DFT (LDA) run on sudovikovite (platinum diselenide), ultrathin sheet, 3L finished: density of electronic states g(E) within roughly 0.2 eV on either side of the Fermi level = 0.267 states/eV per atom
DFT-PBEsol run on TiTaSi2 (P-6m2) finished: density of electronic states g(E) within roughly 0.2 eV on either side of the Fermi level = 0.417 states/eV per atom, average Fermi velocity = 6.620 10⁵ m/s
DFT-PBE run on (110) TiNbRu2 surface (P4/mmm), thickness t = 6.6 Å finished: density of electronic states g(E) within roughly 0.2 eV on either side of the Fermi level = 0.770 states/eV per atom
DFT-PBEsol run on (010) TaW3Mo surface (Fmm2), thickness t = 4.5 Å (remark: doubtful) finished: density of electronic states g(E) within roughly 0.2 eV on either side of the Fermi level = 1.171 states/eV per atom
DFT-PBEsol run on (111) LuPd3 surface (Pm-3m), thickness t = 4.6 Å finished: density of electronic states g(E) within roughly 0.2 eV on either side of the Fermi level = 0.651 states/eV per atom
DFT (r2SCAN) run on CsCl-type LiHg (Pm-3m) finished: density of electronic states g(E) within roughly 0.2 eV on either side of the Fermi level = 0.291 states/eV per atom, average Fermi velocity = 12.51 10⁵ m/s
DFT-PBEsol run on (010) MoAg surface (P21/m), thickness t = 8.2 Å finished: density of electronic states g(E) within roughly 0.2 eV on either side of the Fermi level = 0.605 states/eV per atom
revPBE run on tantalum disilicide, (001)-oriented film, with a thickness of about 9 Å finished: density of electronic states g(E) within roughly 0.2 eV on either side of the Fermi level = 0.798 states/eV per atom